Computed values

DFT-PBEsol predicts that a (100)-oriented ordered Hf0.5Ti0.5O2 surface (C2/m) (6.0 Å thick) has an ionization energy of 7.71 eV.
DFT (r2SCAN) predicts that a (100)-oriented Hf2Al3 surface (Fdd2) (9.5 Å thick) has a work function of 3.98 eV.
r2SCAN+D3(BJ) gives a freestanding sheet of SnSSe (Cm) (number of layers: 2) (remark: doubtful) an ionization energy of 6.37 eV.
rev-vdW-DF2 predicts that a Cu dopant on a Fe site in FeI2 (P-3m1) (1-in-8 replacement) has a substitution energy of -0.23 eV.
As measured, TiFeO3 (R-3) has an ordered moment of 4 μB (for Fe, approximate, neutron diffraction). DFT-PBEsol gives ilmenite TiFeO3 a density of states within about 0.4 eV of the Fermi level of 0.387 states/eV per atom, a spin polarisation near the Fermi level of -99.58 % and a largest spin moment on one atom of 3.542 μB.
rev-vdW-DF2 gives a (010)-oriented ordered NbAs0.5P0.5 surface (Imm2) (3.4 Å thick) an electron affinity of 5.00 eV.
DFT-PBEsol gives a (11-20)-oriented Lu2PBi surface (R-3m) (4.0 Å thick) a calculated smallest direct gap of 0.913 eV.
In experiments on MoS2 (P63/mmc), the electron affinity is 4 eV. PBE+rVV10L predicts that a freestanding sheet of 3R-MoS2 (R3m) (1L) has an electron affinity of 4.21 eV.
DFT-PBEsol predicts that RhCo (R-3m) has a magnetic moment of 1.15 μB per atom.
DFT-PBE predicts that ordered Sn0.1Ge0.9 (Cm) has a density of states within about 0.4 eV of the Fermi level of 0.060 states/eV per atom.
hybrid DFT (HSE06) predicts that ordered Hf0.75Zr0.25S2 (P-3m1) has a calculated widest gap near the Fermi level of 1.657 eV and a calculated gap between filled and empty levels of 1.657 eV.
SCAN gives NbSnS4 (P2/m) a calculated band gap of 0.00 eV.
r2SCAN+D3(BJ) predicts that ordered MoS0.5Se1.5 (P2/m) has a volume of 19.8 Å³ per atom.
DFT-PBEsol gives a (10-10)-oriented Sc2InN3 surface (P-3m1) (8.4 Å thick) a mean distance to the nearest neighbour of 2.079 Å, a distance between the film's outermost nuclei of 7.241 Å and a shortest distance between two atoms of 1.987 Å.
optB88-vdW predicts that a Pt dopant on an Ir site in A15 Ti3Ir (1-in-8 replacement) (remark: doubtful: it includes the strain energy of another functional's geometry) has a substitution energy of -0.36 eV.
DFT-PBE predicts that CuZnO2 (P3m1) has a lattice constant a of 3.236 Å and a lattice constant c of 5.336 Å.